Relaxed structures from a DFT study of these cases:
- the Ir-H pair (Ir on Cu's site and interstitial H) in Cu (Fm-3m); 108-site supercell
- Ir on Cu's site in Cu (Fm-3m); 108-site supercell
- interstitial H in Cu (Fm-3m); 108-site supercell

They can include metastable forms, forms that only their symmetry keeps from distorting, and reference structures, such as a clean host or a free molecule. Many lattices were held, and may come from another functional. Learned potentials proposed many of the starting structures, and made any amorphous part.

A supercell with Ir in place of Cu and interstitial H (107 Cu, 1 H and 1 Ir atoms), relaxed in r2SCAN:
109
Lattice="0 0 10.7158 10.7158 0 0 0 10.7158 0" pbc="T T T"
H 7.144 0 1.705
Cu 1.786 0 1.789
Cu 5.272 0 1.814
Cu 9.016 0 1.814
Cu 0.017 1.802 1.793
Cu 3.555 1.802 1.793
Cu 7.144 1.872 1.814
Cu 1.786 3.58 1.789
Cu 5.342 3.589 1.793
Cu 8.946 3.589 1.793
Cu 0.008 5.358 1.789
Cu 3.564 5.358 1.789
Cu 7.144 5.358 1.789
Cu 1.786 7.136 1.789
Cu 5.342 7.127 1.793
Cu 8.946 7.127 1.793
Cu 7.144 8.843 1.814
Cu 0.017 8.914 1.793
Cu 3.555 8.914 1.793
Cu 0.013 0 3.586
Cu 3.559 0 3.586
Cu 7.144 0 3.618
Cu 1.786 1.793 3.579
Cu 5.344 1.8 3.59
Cu 8.944 1.8 3.59
Cu 0.007 3.579 3.577
Cu 3.565 3.579 3.577
Cu 7.144 3.585 3.586
Cu 1.786 5.358 3.574
Cu 5.351 5.358 3.579
Cu 8.937 5.358 3.579
Cu 0.007 7.137 3.577
Cu 3.565 7.137 3.577
Cu 7.144 7.131 3.586
Cu 1.786 8.923 3.579
Cu 5.344 8.916 3.59
Cu 8.944 8.916 3.59
Cu 1.786 0 5.36
Cu 5.35 0 5.363
Cu 8.938 0 5.363
Cu 0.008 1.793 5.361
Cu 3.564 1.793 5.361
Cu 7.144 1.794 5.363
Cu 1.786 3.577 5.358
Cu 5.35 3.58 5.361
Cu 8.937 3.58 5.361
Cu 0.005 5.358 5.358
Cu 3.567 5.358 5.358
Cu 7.144 5.358 5.36
Cu 1.786 7.139 5.358
Cu 5.35 7.136 5.361
Cu 8.937 7.136 5.361
Cu 0.008 8.922 5.361
Cu 3.564 8.922 5.361
Cu 7.144 8.922 5.363
Cu 0.01 0 7.136
Cu 3.562 0 7.136
Cu 7.144 0 7.141
Cu 1.786 1.793 7.139
Cu 5.348 1.796 7.134
Cu 8.94 1.796 7.134
Cu 0.006 3.578 7.139
Cu 3.566 3.578 7.139
Cu 7.144 3.582 7.136
Cu 1.786 5.358 7.139
Cu 5.351 5.358 7.139
Cu 8.937 5.358 7.139
Cu 0.006 7.138 7.139
Cu 3.566 7.138 7.139
Cu 7.144 7.134 7.136
Cu 1.786 8.923 7.139
Cu 5.348 8.92 7.134
Cu 8.94 8.92 7.134
Cu 1.786 0 8.921
Cu 5.326 0 8.898
Cu 8.962 0 8.898
Cu 0.012 1.795 8.919
Cu 3.56 1.795 8.919
Cu 7.144 1.818 8.898
Cu 1.786 3.578 8.923
Cu 5.349 3.584 8.919
Cu 8.939 3.584 8.919
Cu 0.006 5.358 8.923
Cu 3.566 5.358 8.923
Cu 7.144 5.358 8.921
Cu 1.786 7.138 8.923
Cu 5.349 7.132 8.919
Cu 8.939 7.132 8.919
Cu 0.012 8.921 8.919
Cu 3.56 8.921 8.919
Cu 7.144 8.898 8.898
Cu 0.014 0 10.707
Cu 3.558 0 10.707
Ir 7.144 0 10.685
Cu 1.786 1.792 10.712
Cu 5.323 1.821 10.71
Cu 8.964 1.821 10.71
Cu 0.01 3.582 10.712
Cu 3.562 3.582 10.712
Cu 7.144 3.586 10.707
Cu 1.786 5.358 10.712
Cu 5.352 5.358 10.712
Cu 8.936 5.358 10.712
Cu 0.01 7.134 10.712
Cu 3.562 7.134 10.712
Cu 7.144 7.13 10.707
Cu 1.786 8.924 10.712
Cu 5.323 8.895 10.71
Cu 8.964 8.895 10.71

A supercell with Ir in place of Cu and interstitial H (107 Cu, 1 H and 1 Ir atoms), relaxed in r2SCAN:
109
Lattice="0 0 10.7158 10.7158 0 0 0 10.7158 0" pbc="T T T"
Cu 0.009 3.578 -0.001
Cu 3.563 3.581 0
Cu 1.788 5.356 -0.001
Cu 3.566 7.135 -0.001
Cu 1.789 0.004 1.79
Cu 5.33 0.006 1.811
Cu 8.952 0.038 1.808
Cu 0.015 1.796 1.792
Cu 3.562 1.794 1.795
Cu 7.138 1.814 1.811
Cu 1.788 3.577 1.793
Cu 5.35 3.582 1.795
Cu 8.937 3.582 1.793
Cu 0.01 5.355 1.791
Cu 3.567 5.356 1.793
Cu 7.14 5.355 1.79
Cu 1.789 7.134 1.791
Cu 5.348 7.129 1.792
Cu 8.935 7.096 1.791
Cu 0.048 8.925 1.791
Cu 3.562 8.923 1.793
Cu 7.105 8.908 1.808
H 8.971 8.888 1.828
Cu 0.014 0.011 3.586
Cu 3.566 0.001 3.581
Cu 7.133 0.011 3.59
Cu 1.79 1.793 3.58
Cu 5.348 1.796 3.587
Cu 8.936 1.796 3.587
Cu 0.006 3.575 3.578
Cu 3.568 3.575 3.578
Cu 7.143 3.578 3.581
Cu 1.789 5.355 3.578
Cu 5.351 5.354 3.58
Cu 8.935 5.355 3.582
Cu 0.016 7.128 3.588
Cu 3.569 7.138 3.578
Cu 7.132 7.129 3.586
Cu 1.789 8.925 3.582
Cu 5.348 8.924 3.587
Cu 8.935 8.925 3.62
Cu 1.788 0.001 5.36
Cu 5.35 0.001 5.363
Cu 8.934 0.004 5.361
Cu 0.008 1.793 5.362
Cu 3.566 1.791 5.359
Cu 7.143 1.793 5.363
Cu 1.787 3.575 5.359
Cu 5.353 3.578 5.359
Cu 8.936 3.577 5.36
Cu 0.006 5.355 5.361
Cu 3.569 5.357 5.359
Cu 7.143 5.356 5.36
Cu 1.789 7.138 5.361
Cu 5.351 7.136 5.362
Cu 8.935 7.134 5.361
Cu 0.01 8.925 5.361
Cu 3.567 8.923 5.36
Cu 7.14 8.926 5.361
Cu 0.009 0.001 7.138
Cu 3.563 0 7.135
Cu 7.142 0.002 7.136
Cu 1.787 1.791 7.138
Cu 5.348 1.796 7.132
Cu 8.939 1.794 7.134
Cu 0.006 3.575 7.14
Cu 3.567 3.577 7.139
Cu 7.144 3.581 7.135
Cu 1.787 5.357 7.141
Cu 5.353 5.357 7.138
Cu 8.936 5.356 7.139
Cu 0.006 7.138 7.141
Cu 3.568 7.137 7.14
Cu 7.143 7.135 7.138
Cu 1.788 8.923 7.139
Cu 5.35 8.921 7.134
Cu 8.937 8.923 7.134
Cu 1.791 0.001 8.922
Cu 5.322 0.002 8.894
Cu 8.955 0.006 8.902
Cu 0.015 1.796 8.92
Cu 3.56 1.796 8.92
Cu 7.141 1.822 8.894
Cu 1.787 3.578 8.925
Cu 5.348 3.584 8.92
Cu 8.939 3.582 8.922
Cu 0.008 5.354 8.923
Cu 3.566 5.357 8.925
Cu 7.143 5.353 8.922
Cu 1.79 7.136 8.923
Cu 5.348 7.129 8.92
Cu 8.936 7.129 8.92
Cu 0.015 8.924 8.92
Cu 3.562 8.921 8.922
Cu 7.138 8.904 8.902
Cu 0.018 0.011 10.705
Cu 3.564 0.002 10.714
Ir 7.122 0.022 10.694
Cu 1.791 1.793 10.714
Cu 5.322 1.822 10.713
Cu 8.955 1.814 10.71
Cu 7.142 3.58 10.714
Cu 5.35 5.353 10.714
Cu 8.934 5.355 10.712
Cu 0.014 7.129 10.704
Cu 7.133 7.126 10.705
Cu 1.789 8.926 10.712
Cu 5.33 8.904 10.71
Cu 8.952 8.908 10.677

A supercell with Ir in place of Cu and interstitial H (107 Cu, 1 H and 1 Ir atoms), relaxed in r2SCAN:
109
Lattice="0 0 10.7158 10.7158 0 0 0 10.7158 0" pbc="T T T"
Cu 0.003 0 0.006
Cu 3.564 0 0.039
Ir 7.154 0 0.01
Cu 1.773 1.799 0.01
Cu 5.345 1.819 0.011
Cu 8.958 1.816 0.004
Cu 0.004 3.584 0.002
Cu 3.565 3.579 0.005
Cu 7.147 3.587 0.003
Cu 1.785 5.358 0
Cu 5.353 5.358 0.001
Cu 8.935 5.358 0.001
Cu 0.004 7.132 0.002
Cu 3.565 7.136 0.005
Cu 7.147 7.129 0.003
Cu 1.773 8.917 0.01
Cu 5.345 8.897 0.011
Cu 8.958 8.9 0.004
Cu 1.778 0 1.792
Cu 5.339 0 1.813
Cu 8.961 0 1.817
Cu 0.007 1.798 1.799
Cu 3.56 1.799 1.795
Cu 7.149 1.816 1.814
Cu 1.783 3.581 1.795
Cu 5.352 3.585 1.795
Cu 8.938 3.586 1.795
Cu 0.006 5.358 1.794
Cu 3.565 5.358 1.792
Cu 7.144 5.358 1.792
Cu 1.783 7.135 1.795
Cu 5.352 7.131 1.795
Cu 8.938 7.13 1.795
Cu 0.007 8.918 1.799
Cu 3.56 8.917 1.795
Cu 7.149 8.9 1.814
Cu 0.008 0 3.582
Cu 3.565 0 3.578
Cu 7.148 0 3.578
Cu 1.785 1.792 3.579
Cu 5.351 1.795 3.577
Cu 8.938 1.797 3.58
Cu 0.005 3.579 3.579
Cu 3.566 3.577 3.577
Cu 7.144 3.582 3.577
Cu 1.786 5.358 3.578
Cu 5.35 5.358 3.576
Cu 8.936 5.358 3.578
Cu 0.005 7.137 3.579
Cu 3.566 7.139 3.577
Cu 7.144 7.134 3.577
Cu 1.785 8.924 3.579
Cu 5.351 8.921 3.577
Cu 8.938 8.919 3.58
Cu 7.148 1.794 5.349
Cu 7.148 8.922 5.349
Cu 1.782 0 5.359
Cu 5.362 0 5.35
Cu 8.934 0 5.352
Cu 0 1.794 5.355
Cu 3.568 1.796 5.356
Cu 1.784 3.578 5.358
Cu 5.355 3.581 5.353
Cu 8.934 3.58 5.356
Cu 0.003 5.358 5.36
Cu 3.568 5.358 5.36
Cu 7.143 5.358 5.356
Cu 1.784 7.138 5.358
Cu 5.355 7.135 5.353
Cu 8.934 7.136 5.356
Cu 0 8.922 5.355
Cu 3.568 8.92 5.356
Cu 0.001 0 7.131
Cu 3.572 0 7.1
Cu 7.149 0 7.124
Cu 1.774 1.799 7.13
Cu 5.365 1.803 7.121
Cu 8.934 1.796 7.13
Cu 3.569 3.576 7.136
Cu 7.146 3.582 7.135
Cu 10.715 3.579 7.139
Cu 1.785 5.358 7.142
Cu 5.354 5.358 7.138
Cu 8.933 5.358 7.139
Cu 3.569 7.14 7.136
Cu 7.146 7.134 7.135
Cu 10.715 7.137 7.139
Cu 1.774 8.917 7.13
Cu 5.365 8.913 7.121
Cu 8.934 8.92 7.13
Cu 1.741 0 8.927
H 3.576 0 8.929
Cu 5.379 0 8.899
Cu 8.954 0 8.903
Cu 0.003 1.799 8.923
Cu 3.563 1.831 8.923
Cu 7.149 1.816 8.905
Cu 1.78 3.578 8.925
Cu 5.357 3.583 8.924
Cu 8.935 3.584 8.923
Cu 0.004 5.358 8.925
Cu 3.567 5.358 8.926
Cu 7.144 5.358 8.925
Cu 1.78 7.138 8.925
Cu 5.357 7.133 8.924
Cu 8.935 7.132 8.923
Cu 0.003 8.917 8.923
Cu 3.563 8.885 8.923
Cu 7.149 8.9 8.905

A supercell with Ir in place of Cu and interstitial H (107 Cu, 1 H and 1 Ir atoms), relaxed in r2SCAN:
109
Lattice="0 0 10.7158 10.7158 0 0 0 10.7158 0" pbc="T T T"
Cu 1.785 1.791 0.002
Cu 8.966 1.818 0.005
Cu 0.011 3.582 0.003
Cu 3.549 3.595 0.004
Cu 7.15 3.594 0.006
Cu 1.784 5.36 0.003
Cu 5.352 5.359 0.002
Cu 8.939 5.363 0.004
Cu 0.011 7.133 0.002
Cu 3.562 7.133 0.003
Cu 7.146 7.135 0.002
Cu 1.781 8.92 0.004
Cu 5.326 8.894 0.005
Cu 8.97 8.89 0.006
Cu 0.009 10.714 0.002
Cu 3.549 10.71 0.006
Ir 7.177 10.683 0.033
Cu 5.27 1.874 0.079
Cu 0.012 1.793 1.797
Cu 3.54 1.796 1.815
Cu 7.149 1.818 1.822
Cu 1.78 3.582 1.797
Cu 5.348 3.604 1.815
Cu 8.94 3.584 1.797
Cu 0.006 5.359 1.795
Cu 3.562 5.364 1.797
Cu 7.148 5.363 1.795
Cu 1.785 7.138 1.795
Cu 5.35 7.132 1.797
Cu 8.942 7.13 1.798
Cu 0.014 8.917 1.798
Cu 3.56 8.919 1.797
Cu 7.15 8.89 1.826
Cu 1.781 10.712 1.795
Cu 5.326 10.711 1.822
Cu 8.97 10.71 1.826
Cu 1.782 1.791 3.582
Cu 5.349 1.794 3.58
Cu 8.941 1.793 3.584
Cu 0.006 3.578 3.578
Cu 3.563 3.58 3.581
Cu 7.147 3.582 3.583
Cu 1.786 5.358 3.578
Cu 5.352 5.362 3.582
Cu 8.939 5.359 3.578
Cu 0.007 7.137 3.579
Cu 3.566 7.138 3.578
Cu 7.146 7.133 3.583
Cu 1.785 8.921 3.578
Cu 5.35 8.919 3.584
Cu 8.942 8.917 3.586
Cu 0.011 10.714 3.583
Cu 3.562 10.713 3.583
Cu 7.146 10.714 3.581
Cu 0.01 1.791 5.354
Cu 3.564 1.792 5.354
Cu 7.146 1.791 5.357
Cu 1.787 3.577 5.359
Cu 5.352 3.58 5.354
Cu 8.94 3.582 5.352
Cu 0.007 5.358 5.358
Cu 3.567 5.357 5.359
Cu 7.146 5.36 5.356
Cu 1.786 7.137 5.358
Cu 5.352 7.134 5.354
Cu 8.939 7.138 5.356
Cu 0.006 8.921 5.356
Cu 3.562 8.919 5.352
Cu 7.148 8.92 5.353
Cu 1.784 10.713 5.356
Cu 5.352 10.714 5.357
Cu 8.939 10.712 5.353
Cu 1.782 1.792 7.136
Cu 5.348 1.796 7.125
Cu 8.958 1.796 7.112
Cu 0.01 3.58 7.135
Cu 3.568 3.576 7.14
Cu 7.148 3.595 7.121
Cu 1.787 5.357 7.139
Cu 5.352 5.362 7.136
Cu 8.94 5.364 7.134
Cu 0.006 7.138 7.138
Cu 3.563 7.134 7.135
Cu 7.147 7.133 7.134
Cu 1.78 8.919 7.134
Cu 5.348 8.901 7.112
Cu 8.94 8.919 7.132
Cu 0.011 10.713 7.134
Cu 3.549 10.712 7.121
Cu 7.15 10.71 7.121
Cu 7.223 1.874 8.842
Cu 5.27 10.636 8.842
Cu 0.009 1.794 8.921
Cu 3.553 1.796 8.92
Cu 1.782 3.58 8.924
Cu 5.348 3.591 8.92
Cu 8.958 3.604 8.92
Cu 0.01 5.362 8.924
Cu 3.564 5.362 8.924
Cu 7.146 5.359 8.924
Cu 1.782 7.134 8.924
Cu 5.349 7.135 8.921
Cu 8.941 7.132 8.922
Cu 0.012 8.919 8.922
Cu 3.54 8.901 8.92
Cu 7.149 8.894 8.898
Cu 1.785 10.714 8.924
Cu 8.966 10.711 8.898
H 6.2 0.944 9.772
